DFT results

At the r²SCAN level, Y<sub>5</sub>CS<sub>5</sub> (C2/m) shows a lattice parameter a of 12.29 angstrom, a unit-cell parameter b of 5.449 angstrom, a unit cell dimension c of 7.668 angstrom, a calculated density of 4.208 g/cc, an average distance from each atom to its closest neighbor of 2.634 angstrom and an angle between the a and c axes of the conventional cell of 108.6 deg. According to HISS, a neutral sulfur vacancy (site 6 of 8) in a sheet of SnTiNb<sub>2</sub>S<sub>8</sub> (36-atom cell) has a DOS near E<sub>F</sub> (about ±0.4 eV) of 0.140 states/eV per atom.